Simulation summary

Crystal  Space group  Case  Theory  Remark  Result  experiment
As2 Cd2 Ge1 Sb2 Sn1  P1, #1  -  OFR2  doubtful: it includes the strain energy of another functional's geometry  energy of formation -0.06 eV per atom  -
ordered Hg0.2Mg0.8S  I-4, #82  +3% strain applied along the [110] axis  hybrid DFT (HSE06)  -  volume 23.4 Å³ per atom  -
Ge1 Mn4 Ru1  Cmmm, #65  -  hybrid DFT (HSE06)  doubtful  energy of formation 0.00 eV per atom  -
Rh3 V2  I4/mmm, #139  -  DFT-PBEsol  -  volume 13.3 Å³ per atom  -
Ge5 Se1 Sn1 Te5  Cm, #8  -3% strain applied along the [001] axis  DFT (r2SCAN)  -  longest distance from Sn to its first shell of neighbours 3.380 Å; mean transverse strain 1.323 %  -
orthorhombic YAlO3  -  +2% (100) biaxial strain  DFT-PBEsol  -  mean electron mass 1.55 electron masses  -
Ca1 Se2 Te1  P4mm, #99  -  DFT (r2SCAN)  -  volume 27.6 Å³ per atom  -
Cl6 Rb1 Ta1  R-3m, #166  -  SCAN  -  calculated smallest direct gap 3.244 eV  -
In2 S2 Se1 Te1 Zn1  P1, #1  -  hybrid DFT (HSE06)  -  onset of strong absorption (10 per μm) 3.085 eV; reflectance at 589 nm 21.61 %; refractive index at 589 nm 2.736; extinction coefficient at 589 nm 0.043; refractive index at 193 nm 2.305; extinction coefficient at 193 nm 1.924  -
Sb4 U3  I-43d, #220  -  DFT (r2SCAN)  -  net moment 0.92 μB per atom  saturation moment per atom = 0.686 μB (Th3P4 type)
Ge3 O4  Pbam, #55  -  DFT-PBEsol  -  energy of formation -1.42 eV per atom  -
As2 Ni1 W1  P63/mmc, #194  using the NiWP2 cell parameters  DFT (r2SCAN)  -  mean distance to the nearest neighbour 2.332 Å; mean distance from the As site to its 6 nearest neighbours 2.381 Å  -